Simulation summary

Within DFT-r2SCAN, Al5Si (space group P-62m) is found to have a nearest neighbours (Al–Al) of 2.76 Å and a nearest neighbours (Al–Si) of 2.79 Å.

Within DFT-r2SCAN, BaFe2AsP (space group I4mm) is found to have a nearest neighbours (Fe–P) of 2.33 Å, a nearest neighbours (Fe–As) of 2.43 Å and a nearest neighbours (Ba–P) of 3.40 Å.

TiSb2 (titanium diantimonide) (space group I4/mcm) was studied in DFT-r2SCAN, where its nearest neighbours (Sb–Sb) equals 2.87 Å and its nearest neighbours (Ti–Ti) equals 2.90 Å.

Within DFT-r2SCAN, Nb6Mo (space group C2/m) is found to have a nearest neighbours (Nb–Mo) of 2.78 Å and a nearest neighbours (Nb–Nb) of 2.81 Å.